First-principles data

With ωB97X-D3(BJ), we obtain for gaseous Si(O)MeF⁺ (doublet, cation of: fluoro(methyl)oxosilicon) a zero-point energy of 1.157 eV, a lowest harmonic wavenumber of 53 cm-1 and a highest harmonic wavenumber of 3164 cm-1. Calculations on HCN adsorbed on Co(0001) with detailed balance with unit sticking on rev-vdW-DF2 (remark: this method missed its lab check on binding energies) yield a log10 of the desorption rate constant in s⁻¹ (200 °C) of -3.1, a log10 of the desorption rate constant in s⁻¹ (300 °C) of 0.4 and a log10 of the desorption rate constant in s⁻¹ (400 °C) of 2.8. With transition-state theory on rev-vdW-DF2//r2SCAN+rVV10, we obtain for the reaction [C2H5O]* + Ru(tmm)(CO)3 → [C2H5O]Ru(tmm)(CO)2* + CO (Ru(tmm)(CO)3 = tricarbonyl(trimethylenemethane)ruthenium) at a full inhibitor layer of ethanol (bound by EtOH → C2H5O* + ½ H2; 6.7 per nm²), less one molecule per cell, on TiN (100), bare (1.78 nm² slab cell, gas phase at 10 Pa) (remark: not checked against measurements; from a constrained structure, not a true saddle; with estimated vibrations) a log10 of the rate constant of the reaction from the adsorbed state in s⁻¹ (250 °C) of -26.6. With harmonic transition-state theory on rev-vdW-DF2, we obtain for the reaction Cu(hfac)* + H* → Cu* + Hhfac* on Al-terminated θ-CuAl2(001) (Hhfac: hexafluoroacetylacetone (enol), hfac: hexafluoroacetylacetonate) (remark: this method missed its lab check on barriers; a lower path, on which other bonds change too, may exist) a log10 of the forward rate constant in s⁻¹ (200 °C, per site at unit coverages) of -3.3, a log10 of the forward rate constant in s⁻¹ (300 °C, per site at unit coverages) of -0.4 and a log10 of the forward rate constant in s⁻¹ (400 °C, per site at unit coverages) of 1.6.